First-principles data

Q: What does LAK on r2SCAN geometries give for an O atom (neighbours Ga at 1.87 Å (which has 4 O), In at 2.14 Å (5 O), In at 2.20 Å (4 O); 3.39 Å from the defect) at an O vacancy holding one H (charge 0; as H on metal; the missing O was bonded to 1 In, 1 Ga and 1 Zn; nearest metals Zn at 1.7 Å, Ga at 1.9 Å, In at 2.8 Å, Ga at 3.2 Å and Zn at 3.7 Å) in low-density a-InGaZnO<sub>4</sub> model with ρ = 4.75 g·cm⁻³ (remark: a learned potential made the glass; it may ionize in a larger cell; this form is never the stable one in HSE06)?
A: The s-projected atomic spin population (PAW sphere) is 0.009 electrons and the l = 1 projected spin population in the atom's PAW augmentation sphere is 0.037 electrons.